Simulation summary

compound & space group & case & theory & remark & result \\
\hline
gaseous Fe(C4H6)(CO) & - & name: (butadiene)(carbonyl)iron & G0W0@ωB97X-D3(BJ)//ωB97X-D3(BJ) & not checked against measurements; spin-contaminated & ionisation energy of occupied level 1, counted from the highest, degenerate levels grouped 7.1 eV; ionisation energy of occupied level 2, counted from the highest, degenerate levels grouped 7.2 eV; ionisation energy of occupied level 3, counted from the highest, degenerate levels grouped 7.5 eV; ionisation energy of occupied level 4, counted from the highest, degenerate levels grouped 7.7 eV; ionisation energy of occupied level 5, counted from the highest, degenerate levels grouped 8.6 eV; ionisation energy of occupied level 6, counted from the highest, degenerate levels grouped 8.9 eV \\
gallium monoarsenide (GaAs) & - & Ti$_{i}$, charge +1, spin 3/2, about Td symmetry, nucleus: Ti with 4 Ga at 2.63 Å and 6 As at 2.85 Å, part of the defect and with the most spin & HSE06 hybrid DFT & not checked against measurements & nuclear quadrupole coupling constant C$_{Q}$ of ⁴⁷Ti 0.00 MHz \\
o-Hf$_{0.5}$Zr$_{0.5}$O$_{2}$(100)/a-Al$_{2}$O$_{3}$ heterostructure & - & O atom (bonded to 2 Al at 1.84 to 2.14 Å, 1 Hf at 2.22 Å and 1 Zr at 2.32 Å; 2.2 Å from the defect's centre; 0.1 Å into the amorphous Al2O3 from the interface) at an O vacancy (charge +2; at the interface) in a stack & HSE06 ΔSCF & atoms' shifts narrowly missed their lab check; one small model of the interface; the alloy is an ordered stand-in & ΔE$_{B}$(O 1s) relative to the same atom in the defect-free system 0.69 eV \\
monoclinic hafnium(IV) oxide & No. 14 & Pd$_{Hf}$, charge +1, spin 1/2, about C1 symmetry, nucleus: O with 1 Pd at 2.01 Å and 2 Hf at 2.32 to 2.33 Å, with the most spin & HSE06 hybrid DFT & - & PAW-sphere p spin population of the atom 0.697 electrons \\
MgO & Fm-3m & Tc on Mg's site, charge +1, spin 1, about D4h symmetry, nucleus: Tc with 6 O at 2.05 to 2.12 Å, part of the defect and with the most spin & r2SCAN on HSE06 geometries & transition-metal guests' couplings missed their lab check; the orbital term is left out, and may be large & isotropic ⁹⁹Tc hyperfine coupling a -363 MHz; ⁹⁹Tc dipolar hyperfine constant b (A∥ = a + 2b) 64.9 MHz \\
amorphous In-Ga-Zn-O (In:Ga:Zn = 2:3:1) & - & O atom (bonded to 1 In and 3 Ga; 2.90 Å from the defect) at an O vacancy with one H 2.9 Å away (charge -1; as H on metal; the missing O was bonded to 1 In and 2 Ga; the metals nearest to the vacant site are Ga at 1.4 Å, Ga at 1.6 Å, In at 2.2 Å, Ga at 2.8 Å and Ga at 3.5 Å) & r2SCAN meta-GGA & such values missed their lab check; a learned potential made the glass; metals trap two of the electrons, and in HSE06 such forms are almost never as stable as charge +1 & ¹⁷O QCC (C_Q) 3.36 MHz; asymmetry parameter η of the electric field gradient tensor 0.78 \\
wurtzite ZnO & P63mc & Ag on Zn's site next to Na on Zn's site, charge -1, spin 1/2, about Cs symmetry, nucleus: Zn with 4 O at 1.92 to 1.97 Å, 3.27 Å from the atom with the most spin, mean of 2 alike & HSE06 hybrid DFT & sensitive to the k-mesh & zinc-67 nuclear quadrupole coupling constant (NQCC) -6.78 MHz; η$_{Q}$ 0.75; net spin within the atom's Voronoi cell 0.002 electrons; spin-up minus spin-down s occupation in the atom's PAW sphere -0.002 electrons; PAW-sphere p spin population of the atom -0.002 electrons; d contribution to the site's PAW-sphere spin magnetisation 0.006 electrons \\
cyclo[C(CH$_{2}$CH$_{3}$)CH$_{2}$CH$_{2}$CH$_{2}$CH$_{2}$]* → cyclo[C(CH$_{2}$CH$_{3}$)CH$_{2}$CH$_{2}$CH$_{2}$CH]* + H* on Ir(100) & - & - & rev-vdW-DF2 & not checked against measurements & ΔE of reaction with adsorbates at infinite separation -0.77 eV \\
cubic trinickel silicide (Ni$_{3}$Si) & No. 221 & Pd diffusing by the vacancy mechanism, on Ni's site, paired with a vacancy of Ni & r2SCAN meta-GGA & - & palladium Bader net charge in the minimum-energy state -0.56 e; Pd magnetic moment in the lowest-energy configuration 0 Bohr magnetons; defect-induced volume change upon relaxation, lowest-energy state 1.9 Å^3; minimum Pd-Si distance in the ground state 2.43 Å; minimum Pd-Ni distance in the ground state 2.48 Å \\
AlN(0001) slab with F at three per four uppermost Al atoms, after 2.0 N per nm² were each swapped for 3 F & - & 1.00 nm² cell & HSE06//r2SCAN+rVV10 & a rebuilt layer, which a real surface needn't reach; the polar slab has an unscreened field & highest occupied energy level in the top half of the slab with respect to vacuum -7.70 eV; conduction band minimum of the slab's upper half relative to vacuum -2.74 eV \\
amorphous In-Ga-Zn-O (In:Ga:Zn = 4:1:1) & - & O atom (of a hydroxyl; neighbours In at 2.21 Å (which has 6 O), In at 2.25 Å (6 O), In at 2.30 Å (6 O); H at 1.018 Å; 1.02 Å from the defect) at interstitial H (charge +1; as a hydroxyl; nearest metals In at 2.5 Å, In at 2.6 Å, In at 2.6 Å, In at 2.7 Å and Ga at 2.8 Å), 1 eV broadening, energy scale calibrated to ZnO's measured peak & r2SCAN with half a core hole & not checked against measurements; a learned potential made the glass & O K-edge σ$_{abs}$ at peak 1 of 2 0.91 Mb; absolute height of the 2nd of 2 peaks in the oxygen K-edge absorption spectrum 1.46 Mb \\
SiI2OC(CH3)(CHC(CH3)(O)) adsorbed on Ni/Si-terminated NiSi(010) (axes b < a < c) & - & - & r2SCAN+rVV10//rev-vdW-DF2 & the same calculation in rev-vdW-DF2 missed its lab check & formation energy, gas references CH$_{4}$, H$_{2}$O, SiH$_{4}$, HI and H$_{2}$ 0.36 eV \\
H-terminated Ge(111) (one H per surface Ge atom) & - & etch step (*Ge)GeH3 → *GeH + GeH2(g) (GeH2 leaving; once the site has reacted with 2 H2), 1.25 nm² cell & RPBE//r2SCAN+rVV10 & r2SCAN+rVV10 missed its lab check on desorption; may include the relief of strain in an etched pit & energy change on reaction to the separated products 1.22 eV \\
reaction [Co(NO$_{3}$)(H$_{2}$O)$_{5}$]²⁺ ⇌ [Co(NO$_{3}$)(OH)(H$_{2}$O)$_{4}$]⁺ + H⁺ in aqueous solution & - & ligand, in any protonation state: nitrate & ωB97M-V/SMD//B3LYP-D4 with no outer waters and a literature proton hydration energy & this method missed its lab check; the method's mean absolute error on like measurements is 4.1 log units; a closed shell was kept, though an open one is lower & −log₁₀ K$_{a}$ (T = 25 °C) -3.8; standard Gibbs free energy of reaction at 25 °C -21.8 kJ mol⁻¹ \\
adsorbate-free Rh(111) & - & band of the skeletal bend at CH bonded to two C and Rh (the 2nd highest in wavenumber of 3 such; 2 modes per cell) at the reacting site after the step RuCp2 → Ru(C5H5)* + C5H5*, 1.0 nm² cell & r2SCAN+rVV10 & not checked against measurements; the product may have lower forms & IR intensity per cell with the field normal to the surface 0.0 km/mol \\
GaN(0001):H & - & neutral As atom on N's site, H on three top atoms in four, 1.05 nm² cell & rev-vdW-DF2//r2SCAN+rVV10 & r2SCAN+rVV10 missed its lab check & segregation energy from the sixth atomic layer to the second atomic layer, negative if favourable -1.54 eV \\